According to GGA-PBEsol, V diffusion along the Σ7 (21-30)[0001] symmetric tilt grain boundary in hcp Ru (remark: the same calculation in r2SCAN missed its lab check) has a migration energy of the V–vacancy pair on Ru sites along [0001] of 1.52 eV, a migration energy of the V–vacancy pair on Ru sites along [4-510] of 2.48 eV and a V interstitial(cy) migration barrier along [0001] of 1.03 eV.